HSE06 gives a phosphorus substitutional on nitrogen in aluminum nitride (charge +3, spin 1/2, about C1 symmetry, nucleus: Al with 4 N at 1.87 to 2.01 Å, 3.06 Å from the atom with the most spin) (remark: a lower, rearranged state exists; the isotropic part lacks core polarization) a ²⁷Al principal hyperfine constant Aii (smallest in magnitude) of 10.3 MHz, an intermediate-magnitude principal value of the ²⁷Al hyperfine tensor of 10.9 MHz and a ²⁷Al principal hyperfine constant Aii (largest in magnitude) of 15.8 MHz.

HSE06 predicts that a hafnium substitutional on aluminum in corundum (aluminum oxide) (charge 0, spin 1/2, about C3 symmetry, nucleus: Al with 6 O at 1.84 to 1.97 Å, 3.62 Å from the atom with the most spin, mean of 3 alike) (remark: the isotropic part lacks core polarization) has a ²⁷Al principal hyperfine constant Aii (smallest in magnitude) of 2.18 MHz, an intermediate-magnitude principal value of the ²⁷Al hyperfine tensor of 2.50 MHz and a ²⁷Al principal hyperfine constant Aii (largest in magnitude) of 3.26 MHz.